Pb1 Si1 Sn2 (No. 187) (-2% strain applied along the [0001] axis) was studied in DFT (r2SCAN) (remark: doubtful), where its DOS within ~0.2 eV of EF equals 0.158 states/eV per atom.

Re3FeB4 (Pm) was studied in DFT (r2SCAN), where its mean interatomic distance between rhenium and its 7 nearest neighbouring atoms equals 2.311 angstrom.

Within DFT (r2SCAN), Ti3NbC2N2 (P4mm) is found to have a formation energy per atom of -1.40 eV per atom.

Within MACE-MPA-0 (machine-learned potential), C1 Mg1 Ni1 Rh2 (No. 123) is found to have a cell volume per atom of 12.4 A^3/atom.

Hf1 Sn2 V2 Zr1 (No. 63) was studied in DFT (PBEsol), where its DOS within ~0.4 eV of EF equals 0.698 states/eV per atom, its VRH shear modulus G equals 45.71 GPa, its VRH Young's modulus equals 123.3 GPa, its Γ-point frequency of the computational cell's topmost phonon branch equals 280.2 cm⁻¹, its Poisson's ratio νH in the Hill approximation equals 0.349 and its longitudinal acoustic velocity (polycrystalline average) equals 4.697 km s⁻¹.

Within HISS, caesium dichlorobromide (No. 166) is found to have a calculated band gap of 4.53 eV.

Within r2SCAN+D3(BJ)-ATM, TiSe2I2 (C2/m) (remark: doubtful) is found to have a reciprocal of the direction-averaged inverse hole effective mass of 1.913 m_0.

Within PET-MAD-S 1.6 (machine-learned potential), Ir1 Nb1 Zn1 (No. 187) is found to have a lowest zone-center optical phonon frequency (negative if imaginary) of -39.44 cm⁻¹.

Within DFT (LDA), Hg3 Mg1 S5 Se1 Zn2 (No. 8) (remark: doubtful: it includes the strain energy of another functional's geometry) is found to have a mixing enthalpy with respect to Cm MgZn5S5Se and Cm MgHg5S5Se of 8.856 meV atom⁻¹.

Within SOGGA, Ag1 In1 Mg1 Sn1 (No. 156) (with the lattice vectors of MgPdInSn) is found to have a DOS within ~0.2 eV of EF of 0.289 states/eV per atom and a mean carrier speed at the Fermi energy of 9.182 10⁵ m/s.

V3CrSe8 (P-3m1) was studied in DFT (r2SCAN), where its DOS within ~0.4 eV of EF equals 0.526 states/eV per atom, its DOS spin polarization near EF equals 74.11 % and its maximum atom-resolved spin moment equals 2.812 μB.

Al2 Ca1 Mg1 Pd2 (No. 164) was studied in DFT (r2SCAN), where its ρλ along the c-axis equals 18.15 10⁻¹⁶ Ω m².